DFT results

orthorhombic LiSbS2 (Pnma, No. 62)
functional: GW (G0W0 from PBE)
calculated band gap Eg: 2.5 eV

Nb2SSeTe2 (P3m1)
functional: rev-vdW-DF2
ΔEf: -0.7 eV/atom

cubic MoLi2S4 (Fd-3m, No. 227)
functional: evGW0@r2SCAN
calculated min. direct gap: 2.197 eV

B2AsSb (R3m)
functional: r²SCAN
atomic volume: 16 A^3/atom

triclinic C28H24N2O4Se4 (P-1, No. 2)
functional: r2SCAN+rVV10
remark: doubtful
directional harmonic mean hole mass ⟨1/mh*⟩⁻¹: 4.641 m_0

VCo (Pm-3m), -1.5% uniaxial strain along [111]
functional: r²SCAN
net magnetic moment μ: 1.0 Bohr magnetons per atom

rhombohedral Sc2GeCl2 (R-3m, No. 166), at the lattice parameters of Y2GeCl2
functional: HSE06+D3(BJ)
calculated min. direct gap: 1.659 eV

orthorhombic Ga3AlZn4Ca2 (C222, No. 21), at the lattice parameters of Ca2Zn4AlSn3
functional: r²SCAN
calculated band gap Eg: 0.0 eV